DFT results

With DFT-PBE, we obtain for MoWN2 (P3m1) (+1% biaxial strain in the (10-10) plane, other dimensions held) an average nearest-neighbor distance of 2.192 angstrom, a shortest bond length from N to its first coordination sphere of 2.182 angstrom and a largest N–ligand distance in the first coordination shell of 2.222 angstrom.